1. Sc5Ru4Pt (space group P4/mmm), 99Ru Mössbauer spectrum: DFT (r2SCAN) mean IS (vs. metallic Ru) -0.12 mm/s